1. rhombohedral Sr4AuN2I (R-3m): r2SCAN meta-GGA net moment 0.00 μB per atom
2. orthorhombic YSc5Si4 (Amm2): DFT (PBE) net moment 0.00 μB per atom
3. MnTcF6 (R-3): r2SCAN meta-GGA net moment 0.25 μB per atom
4. monoclinic PdCl2 (C2/m): HSE06+D3 net moment 0.00 μB per atom
5. Li2Si2O5 (P2/c): r2SCAN meta-GGA net moment 0.00 μB per atom
6. rhombohedral NaZn4Sb3 (R-3m): r2SCAN meta-GGA net moment 0.00 μB per atom
7. monoclinic KNiSnO4 (C2): r2SCAN meta-GGA net moment 0.00 μB per atom
8. orthorhombic Rb2AuIn (Cmcm): r2SCAN meta-GGA net moment 0.00 μB per atom